Calculations on KYRuH₆ (space group F4̄3m, cubic) with N12 yield a static dielectric constant of 18.2. Calculations on BaSrO₄ (space group Amm2, orthorhombic) with GGA-PBEsol yield a static dielectric constant of 8.1. Calculations on Sr₂HfSe₄ (space group Pbam, orthorhombic) (in the unit cell of Sr₂HfS₄) with GGA-PBEsol (remark: doubtful) yield a static dielectric constant of 23.1. With r²SCAN, we obtain for AcZn₂VN₄ (space group I4̄2m, tetragonal) (under uniaxial strain of -2% in the [001] direction) a static dielectric constant of 21.3. With GGA-PBEsol, we obtain for Y2AlGaW2O12 (space group P-3) (on the lattice of Sc2AlGaW2O12) a static dielectric constant of 17.1. Calculations on RbCsAg₃AuAs₂ (space group Cm, monoclinic) with r²SCAN (remark: doubtful) yield a static dielectric constant of 13.3. With GGA-PBEsol, we obtain for LuSb₂O₄Cl (space group P4/mmm, tetragonal) (remark: doubtful) a static dielectric constant of 32.9. Calculations on hexagonal BaBr₂ with GGA-PBEsol yield a static dielectric constant of 12.2. Calculations on Ba₄Li₃AgP₄ (space group Imm2, orthorhombic) with GGA-PBEsol (remark: doubtful) yield a static dielectric constant of 28.0. Calculations on SrZrO2Te (space group P4mm) with GGA-PBEsol yield a static dielectric constant of 17.7. Calculations on InAl₂P₂As (space group Cm, monoclinic) with GGA-PBEsol yield a static dielectric constant of 12.0. With r²SCAN+D3(BJ), we obtain for cubic BN a static dielectric constant of 6.9. When it is measured, the static permittivity is 7.1 (zincblende). With GGA-PBEsol, we obtain for Ruddlesden-Popper Sr2TiO4 (space group I4/mmm) (+4.5% shear strain between [100] and [001]) a static dielectric constant of 63.6. When unstrained Sr2TiO4 (I4/mmm) is measured, the static permittivity is 50. With GGA-PBEsol, we obtain for BaSrSe₂O₈ (space group R3̄, rhombohedral) a static dielectric constant of 10.9. With r²SCAN, we obtain for MgCdZnSe₃ (space group P1, triclinic) a static dielectric constant of 8.6. Calculations on Co4P4SeS3 (space group R3) with r²SCAN yield a static dielectric constant of 21.3. Calculations on InPO4 (space group Cmcm) (on the lattice of BiPO4) with r²SCAN yield a static dielectric constant of 38.3. Calculations on GaGeO₃ (space group P3̄1m, trigonal) (under uniaxial strain of -3.6% in the [112̄0] direction) with r²SCAN yield a static dielectric constant of 9.0. Calculations on GaAl2BP4 (space group R3m) (+1.2% biaxial strain in the (0001) plane) with r²SCAN (remark: doubtful) yield a static dielectric constant of 10.6. With GAM, we obtain for ZrGeO4 (space group Cmmm) (-3% biaxial strain in the (001) plane) a static dielectric constant of 32.6. Calculations on Ca₄N₂Se (space group Cmcm, orthorhombic) with GGA-PBEsol (remark: doubtful) yield a static dielectric constant of 24.7. Calculations on KBe2BO3F2 (space group R32) (-1.5% biaxial strain in the (10-10) plane) with GGA-PBEsol yield a static dielectric constant of 5.6. Calculations on Zn₂ZrO₄ (space group Fd3̄m, cubic) with GGA-PBEsol yield a static dielectric constant of 13.8. With r²SCAN, we obtain for NbPO5 (space group P4/nmm) a static dielectric constant of 11.1.